{"formula": "Pm-3m RuAl(100) on Fm-3m SrO(100)", "xc": "r2SCAN+rVV10", "closest atomic contact across the interface [Å]": 2.24, "dipole potential step across the interface [eV]": 2.96}